Computed values

r²SCAN+rVV10 gives monoclinic (P21/c) Hf0.5Zr0.5O2 with Ge on 3.12% of the cation sites and Ce on 3.12% of the cation sites (stress-free, one quasi-random Hf15Zr15GeCeO64 cell) an effective coordination number around Ce of 6.6, an average bond length lav of Ce of 2.242 angstrom, an effective coordination number around O of 3.4 and an average bond length lav of O of 2.127 angstrom.